First-principles data

1. ordered Cs0.5K0.5PbAs (No. 156): rSCAN heat of formation -0.5 eV per atom
2. IrSbP (No. 14), (001)-plane biaxial strain: +1.6%: HSE average volume per atom 19 A^3/atom
3. LaPd2Sb (No. 225): rSCAN average DOS within approximately ±0.2 eV of the Fermi level 0.318 states/eV per atom, mean Fermi velocity ⟨vF⟩ 5.303 10⁵ m/s
4. MgTe (F-43m), -1.5% uniaxial strain along [111]: TASK energy at which optical absorption first reaches 10 per micrometre 5.482 eV, reflectivity at 589 nm 12.06 %, refractive index n (λ = 589 nm) 2.064, k (589 nm) 0.000, refractive index n (λ = 193 nm) 3.321, k (193 nm) 2.130
5. Pb3Cd3SeTe5 (No. 8): GGA-PBEsol average volume per atom 30 A^3/atom
6. TiVMo2N2 (No. 38): r²SCAN unit-cell parameter a 2.926 Å, b-axis length 7.202 Å, cell length c 6.717 Å, mass per unit volume 7.479 g/cm3, mean nearest-neighbour distance 1.979 Å
7. CuBi (Pmma), -2% biaxial strain in the (001) plane: rev-vdW-DF2 (remark: doubtful) average DOS within approximately ±0.2 eV of the Fermi level 0.333 states/eV per atom
8. NaSbTe2 (No. 43): HSE average volume per atom 32 A^3/atom
9. SrTlAlSe4 (No. 125): LAK (remark: doubtful: it includes the strain energy of another functional's geometry) heat of formation -1.1 eV per atom
10. RbScO2 (No. 166): optB88-vdW theoretical minimum direct band gap 3.597 eV
11. NaCdI3 (No. 148), (0001)-plane biaxial strain: -1%: GGA-PBEsol average volume per atom 35 A^3/atom
12. Pb3O4 (No. 55), (001)-plane biaxial strain: -1%: GGA-PBEsol reciprocal of the direction-averaged inverse hole effective mass 0.398 m_0, strain energy Es 0.921 meV per atom, half-trace of the in-plane stress tensor (compression negative) -0.908 GPa
13. Al8PAs5Sb2 (R3m): WC (remark: doubtful: it includes the strain energy of another functional's geometry) heat of formation -0.4 eV per atom
14. V3GaC (No. 221), at the lattice parameters of Ti3GaC: HSE stiffness matrix element C44 98.18 GPa, maximum atom-resolved spin moment 1.567 Bohr magnetons, Poisson's ratio from the Hill-averaged bulk and shear moduli 0.169, aggregate compressional wave velocity VP 7.007 km s⁻¹, vt (polycrystal) 4.422 km s⁻¹, Debye characteristic temperature from elastic data 600.0 K
15. KLiSeO4 (No. 44), F-43m ordering: vdW-DF-cx theoretical Eg 3.9 eV
16. CoNiP (No. 129), (100)-plane biaxial strain: +3%: GGA-PBEsol average volume per atom 11 A^3/atom